First-principles data

With r2SCAN+D4, we obtain for CdCN2 [R-3m] a density of 4.84 g/cm³ and an energy above competing phases of -34 meV/atom. Calculations on Zr4CN3 [R-3m] with r²SCAN yield a density of 7.05 g/cm³, an energy above competing phases of 14 meV/atom, a cohesive energy of 7.32 eV/atom and a states at Fermi level of 0.29 per eV per atom. Calculations on SrCo2Ga3Al6 [P6/mmm] with r²SCAN yield a density of 4.61 g/cm³, an energy above competing phases of 68 meV/atom, a cohesive energy of 3.80 eV/atom and a states at Fermi level of 0.14 per eV per atom. Calculations on GaOBr [Pmmn] with r2SCAN+rVV10 yield a density of 5.23 g/cm³, an energy above competing phases of 54 meV/atom and a cohesive energy of 4.00 eV/atom. Calculations on Li4ZnAs2 [Pmn21] with r2SCAN+rVV10 yield a density of 3.75 g/cm³ and a cohesive energy of 2.76 eV/atom. Calculations on CeB2 [P6/mmm] with r²SCAN yield a density of 7.25 g/cm³, an energy above competing phases of 22 meV/atom, a cohesive energy of 5.98 eV/atom and a states at Fermi level of 0.61 per eV per atom. With r²SCAN, we obtain for LiPtBi [F-43m] a density of 10.75 g/cm³, an energy above competing phases of 26 meV/atom, a cohesive energy of 3.65 eV/atom and a states at Fermi level of 0.46 per eV per atom. With r²SCAN, we obtain for Mg2Pt [I4/mcm] a density of 7.21 g/cm³, an energy above competing phases of -18 meV/atom, a cohesive energy of 3.77 eV/atom and a states at Fermi level of 0.23 per eV per atom.